First-principles data

| Compound | System | Method | Remark | Result |
|---|---|---|---|---|
| Si-H-terminated α-cristobalite SiO2(101) (4.9 groups/nm²) | reaction BuSH → SBu* + H* (by S-H scission, opening one of the surface's Si-O bonds; BuSH = butanethiol), 1.63 nm² supercell | rev-vdW-DF2//r2SCAN+rVV10 | not checked against measurements | reaction energy from the separated reactants to the adsorbed products 0.95 eV |
| CH3Br(ads) → CH3(ads) + Br(ads) on Si-terminated C54-phase TiSi2(111) | - | rev-vdW-DF2 | not checked against measurements | reaction energy at infinite separation of the adsorbed species -1.26 eV |
| Si0.5Ge0.5(100)-(2×1), with one F on each dimer atom | etch step (*Ge)(*Si)SiF2 + F(g) → (*Ge)SiF3 + *Si• (F• breaking the Si-Si back bond; once the site has reacted with 1 F2), at a site where one Si atom starts bonded to F at 1.59, F at 1.59, Si at 2.34, Ge at 2.38 Å, 1.22 nm² cell | HSE06-D3(BJ)//r2SCAN+rVV10 | not checked against measurements; one random arrangement of the alloy; the path was followed in a higher electronic state | reaction energy relative to the separated reactants -3.80 eV |
| the reaction I2* → 2 I* on Si-terminated IrSi(011) (axes b < a < c) | - | r2SCAN+rVV10//rev-vdW-DF2 | not checked against measurements | reaction energy at infinite separation of the adsorbed species -1.94 eV |
| CHCHO* dissociation to C2H2* + O* at the (10-15) surface of ruthenium | - | optB88-vdW//rev-vdW-DF2 | not checked against measurements | reaction energy at infinite separation of the adsorbed species -0.99 eV |
| OSG (SiCOH) with one methyl group per three Si atoms (modeled as Si30C10O55H30) | reaction Si-CH3 + H2 → Si-H + CH4 of one molecule with one Si-CH3 bond, attack on Si bonded to 3 O and 1 C, cleaving one typical 1.83 Å bond to C that carries 3 H and 1 Si, at 110°, 111° and 112° to that bond | rev-vdW-DF2 on r2SCAN+rVV10 geometries | the same calculation in r2SCAN+rVV10 missed its lab check on reaction energies; the glass is a bond-switching model | reaction energy (relative to the gas-phase molecule and pristine glass, by-product in the gas phase, negative if exothermic) -0.02 eV |
| the reaction SiO* → O* + Si* on Si-terminated Mo5Si3(110) | - | optB88-vdW//rev-vdW-DF2 | not checked against measurements | reaction energy at infinite separation of the adsorbed species -0.12 eV |
| conversion of Al(N(CH3)2)3* and TiF4* to Al(N(CH3)2)3F* and TiF3* on aluminum-terminated γ-TiAl(110) | - | RPBE//rev-vdW-DF2 | this method puts whole depositions too far uphill; may include the slab's own magnetism | reaction energy at infinite separation of the adsorbed species 0.67 eV |
| Si40C44H60 model of a-SiC:H at 42 at% H | reaction Si-Si + HF → Si-F + H-Si of one molecule with one Si-Si bond, one 2.47 Å bond screened for low saddle-point energy, nearest neighbours 3 C plus 1 Si for the attacked Si and 3 C plus 1 Si for the leaving Si, whose remaining bonds lie 101°, 110° and 119° from this one | r2SCAN on r2SCAN+rVV10 geometries | the same calculation in r2SCAN+rVV10 missed its lab check on reaction energies; the glass is a bond-switching model | ΔE_rxn (vs. free molecule + empty glass, negative = favourable) -0.99 eV |
| the reaction CHCHCHCHCC* + O* → CHCCHCHCC* + OH* on Mo(110) | - | r2SCAN+rVV10//rev-vdW-DF2 | not checked against measurements | reaction energy at infinite separation of the adsorbed species 0.21 eV |
| decomposition of surface-bound Al(CH3)Cl to surface-bound AlCl and CH3 on aluminum-terminated Al3Ta(110) | - | RPBE//rev-vdW-DF2 | this method puts whole depositions too far uphill | reaction energy at infinite separation of the adsorbed species 0.61 eV |
| CH2C(O)CHCCHCH* dissociation to CH2C(O)CHCCHC* + H* at the (111) surface of rhodium | - | RPBE//rev-vdW-DF2 | not checked against measurements | reaction energy at infinite separation of the adsorbed species 0.07 eV |